First-principles data

Q: What does DFT (PBEsol) give for Cu substituting for Ni (site 2 of 3) in Pt5Ni7 (C2/m) (1 in 21)?
A: The mean density of states in a window of roughly ±0.4 eV centred on EF is 1.472 states/eV per atom, the spin polarisation in the vicinity of the Fermi level is -44.06 %, the net μ_spin per cell is 17.56 μB and the maximum local spin moment is 0.799 μB.

Task: estimate the DFT (PBEsol) result for Pb substituting for Ga in La5Ru2Ga (Fmmm) (1 in 4).
Answer: mean density of states in a window of roughly ±0.4 eV centred on EF 0.900 states/eV per atom

Task: estimate the DFT (r2SCAN) result for Mn substituting for Ti (Mn_Ti) (site 1 of 4) in ordered Hf0.5Ti0.5C (R3m, no. 160) (dopant: Mn, 25%).
Answer: mean density of states in a window of roughly ±0.4 eV centred on EF 0.144 states/eV per atom, spin polarisation in the vicinity of the Fermi level 0.98 %, net μ_spin per cell 2.753 μB and maximum local spin moment 2.781 μB

Q: What does hybrid DFT (HSE06) give for Hg substituting for Ga (Hg_Ga) in Mn2Zn5Ga (Pbam, no. 55) (substituted fraction x = 1/4)?
A: The mean density of states in a window of roughly ±0.4 eV centred on EF is 0.308 states/eV per atom, the spin polarisation in the vicinity of the Fermi level is -35.49 %, the net μ_spin per cell is 27.33 μB and the maximum local spin moment is 3.900 μB.

Q: What does DFT (PBEsol) give for Ti3WSi8 (C222)?
A: The mean density of states in a window of roughly ±0.4 eV centred on EF is 0.340 states/eV per atom.

Task: estimate the DFT (PBEsol) result for V3MnGa2C2 (P3m1, no. 156).
Answer: mean density of states in a window of roughly ±0.4 eV centred on EF 0.653 states/eV per atom, spin polarisation in the vicinity of the Fermi level 8.61 %, VRH shear modulus G 124.3 GPa, VRH Young's modulus 306.2 GPa, c11 348.7 GPa and c12 93.44 GPa

Q: What does rMS-RPBEl give for V2W2B3C (Cm, no. 8)?
A: The mean density of states in a window of roughly ±0.4 eV centred on EF is 0.453 states/eV per atom.

Task: estimate the r2SCAN+D4 result for a neutral La-on-Al antisite (4-fold site) in LaGaAl3 (I4mm) (45-atom cell).
Answer: mean density of states in a window of roughly ±0.4 eV centred on EF 0.445 states/eV per atom

Task: estimate the DFT (r2SCAN) result for Sn substituting for Al in Mg2RhAl4Ge2 (C2/m) (1 in 16).
Answer: mean density of states in a window of roughly ±0.4 eV centred on EF 0.214 states/eV per atom

Task: estimate the r2SCAN+SOC result for a neutral vacancy on the Rh sublattice (V_Rh) in LaZnRhGe2 (I-4m2, no. 119) (25 atoms/cell).
Answer: mean density of states in a window of roughly ±0.4 eV centred on EF 0.403 states/eV per atom

Task: estimate the DFT (PBEsol) result for a neutral vacancy on the Si sublattice (V_Si) in triiron silicide (P4/mmm, no. 123) (32 atoms/cell).
Answer: mean density of states in a window of roughly ±0.4 eV centred on EF 0.999 states/eV per atom, spin polarisation in the vicinity of the Fermi level 4.55 % and maximum local spin moment 2.281 μB

Q: What does DFT (r2SCAN) give for a neutral Al vacancy in Mg2NiAl3 (P63/mmc) (36-atom cell)?
A: The mean density of states in a window of roughly ±0.4 eV centred on EF is 0.310 states/eV per atom.

Q: What does TM give for Hf substituting for Sc (Hf_Sc) in NiAs-type scandium monotelluride (substituted fraction x = 1/24)?
A: The mean density of states in a window of roughly ±0.4 eV centred on EF is 0.787 states/eV per atom.

Task: estimate the DFT (PBEsol) result for a neutral Ti antisite on the Ni site (Ti_Ni) (site 4 of 4) in TiNi9Sb2 (P4/mmm, no. 123) (48 atoms/cell).
Answer: mean density of states in a window of roughly ±0.4 eV centred on EF 0.695 states/eV per atom

Q: What does GAM give for Nb2PtSi2 (C2/m, no. 12)?
A: The mean density of states in a window of roughly ±0.4 eV centred on EF is 0.408 states/eV per atom.

Task: estimate the DFT (LDA) result for TiPt3Se8 (P2/m).
Answer: mean density of states in a window of roughly ±0.4 eV centred on EF 0.328 states/eV per atom

Q: What does DFT (r2SCAN) give for a neutral vacancy on the Mo sublattice (V_Mo) in Mo2Si3C5 (Cm, no. 8) (30 atoms/cell) (remark: doubtful: the average over energy may be far from the value at the Fermi level itself, and can even change the other way)?
A: The mean density of states in a window of roughly ±0.4 eV centred on EF is 0.365 states/eV per atom.

Task: estimate the DFT (LDA) result for a neutral vacancy on the Zr sublattice (V_Zr) in Sc3ZrO (Pm-3m, no. 221) (40 atoms/cell).
Answer: mean density of states in a window of roughly ±0.4 eV centred on EF 1.200 states/eV per atom

Q: What does rev-vdW-DF2 give for a neutral vacancy on the F sublattice (V_F) (6-fold site) in Rb2PdF5 (P4/mmm, no. 123) (32 atoms/cell)?
A: The mean density of states in a window of roughly ±0.4 eV centred on EF is 0.097 states/eV per atom.

Q: What does DFT (LDA) give for a neutral vacancy on the Pt sublattice (V_Pt) in Pt2CuZn (P4/mmm, no. 123) (32 atoms/cell)?
A: The mean density of states in a window of roughly ±0.4 eV centred on EF is 0.548 states/eV per atom.

Task: estimate the hybrid DFT (HSE06) result for Zr4GaC2 (Cmcm).
Answer: mean density of states in a window of roughly ±0.4 eV centred on EF 0.379 states/eV per atom

Task: estimate the PBEsol+SOC result for P substituting for Al (P_Al) in copper(II) aluminate (I4_1/amd, no. 141) (substituted fraction x = 1/8).
Answer: mean density of states in a window of roughly ±0.4 eV centred on EF 0.431 states/eV per atom, net μ_spin per cell 1.98 μB, maximum local spin moment 0.396 μB and largest orbital moment magnitude on any atom 0.106 μB

Q: What does DFT (r2SCAN) give for Bi substituting for Si (6-fold site) in Yb3Cu4Si4 (C2/m) (1 in 12) (remark: doubtful: two programs disagree under PBEsol)?
A: The mean density of states in a window of roughly ±0.4 eV centred on EF is 3.379 states/eV per atom.

Task: estimate the BEEF-vdW result for a neutral vacancy on the Zr sublattice (V_Zr) in Sc3ZrN4 (Cmmm, no. 65) (32 atoms/cell).
Answer: mean density of states in a window of roughly ±0.4 eV centred on EF 0.027 states/eV per atom

Task: estimate the DFT (PBEsol) result for Cd substituting for Al (Cd_Al) in Ti2TaAlC2 (P-3m1, no. 164) (dopant: Cd, 12.5%).
Answer: mean density of states in a window of roughly ±0.4 eV centred on EF 0.349 states/eV per atom

Task: estimate the DFT (LDA) result for a neutral vacancy on the Pd sublattice (V_Pd) in SrCa8Pd6 (R-3, no. 148) (30 atoms/cell).
Answer: mean density of states in a window of roughly ±0.4 eV centred on EF 0.493 states/eV per atom

Q: What does SOGGA give for Zr8CN2 (C2/m, no. 12)?
A: The mean density of states in a window of roughly ±0.4 eV centred on EF is 0.693 states/eV per atom.

Task: estimate the hybrid DFT (HSE06) result for P substituting for N (P_N) (next to 6 Nb) in TiNb2N3 (P-6m2, no. 187) (substituted fraction x = 1/12).
Answer: mean density of states in a window of roughly ±0.4 eV centred on EF 0.310 states/eV per atom

Task: estimate the hybrid DFT (HSE06) result for Sn2GeTe4 (P-1, no. 2).
Answer: mean density of states in a window of roughly ±0.4 eV centred on EF 0.318 states/eV per atom

Task: estimate the hybrid DFT (HSE06) result for PdCr2Te4 (I4_1/amd, no. 141).
Answer: mean density of states in a window of roughly ±0.4 eV centred on EF 0.414 states/eV per atom, spin polarisation in the vicinity of the Fermi level -18.78 % and maximum local spin moment 3.304 μB

Q: What does r2SCAN+SOC give for a neutral H interstitial (H_i) in Ca2Pt4NiGe3 (P-4m2, no. 115) (30 atoms/cell)?
A: The mean density of states in a window of roughly ±0.4 eV centred on EF is 0.549 states/eV per atom.

Task: estimate the DFT (r2SCAN) result for HfZr2 (P6/mmm, no. 191).
Answer: mean density of states in a window of roughly ±0.4 eV centred on EF 0.812 states/eV per atom